ScNb5 (Cmmm); DFT-PBEsol (remark: doubtful); ρ(300 K): 76.0 μΩ-cm
NbPdTa (No. 129); DFT (r2SCAN); ρ(300 K): 20.0 μΩ-cm
Al₃IrNiRu (No. 156); DFT-PBEsol; ρ(300 K): 8.9 μΩ-cm
SrAg2GaSn (Imm2); DFT-PBEsol; ρ(300 K): 27.0 μΩ-cm
Ti6SiAs (Pm-3); DFT-PBEsol (remark: doubtful); ρ(300 K): 95.4 μΩ-cm
Ta (Im-3m), -1.5% biaxial strain in the (111) plane; DFT (r2SCAN); ρ(300 K): 14.2 μΩ-cm; vs measured: unstrained Ta (bcc, Im-3m): resistivity = 13.1 μΩ cm (300 K)
Si₂TaV₂ (No. 127); DFT-PBEsol (remark: doubtful); ρ(300 K): 88.0 μΩ-cm
Ni₃RuSi₈ (No. 221), biaxially strained by +2.4% in the (001) plane, cell otherwise fixed; DFT-PBEsol; ρ(300 K): 14.6 μΩ-cm